Q: What does LAK on r2SCAN geometries give for an O atom (bonded to 1 In, 2 Ga and 1 Zn; 2.88 Å from the defect) at an O vacancy holding one H (charge +1; as H on metal; the missing O was bonded to 1 In, 1 Ga and 1 Zn; nearest metals Zn at 2.0 Å, Ga at 2.0 Å, In at 2.5 Å, Ga at 2.7 Å and Ga at 3.1 Å) in amorphous InGaZnO4 (remark: such values missed their lab check; a learned potential made the glass)?
A: The ¹⁷O C_Q is 3.33 MHz.